Computed values

ScBiO₃ (Cc) by DFT (PBEsol) -> shortest center-to-vertex distance in the Bi coordination polyhedron 2.189 Å, maximum first-shell Bi–neighbour separation r_max 2.467 Å
scheelite lutetium orthoniobate, -0.5% biaxial strain in the (001) plane by HSE06 hybrid DFT -> theoretical direct band gap 5.466 eV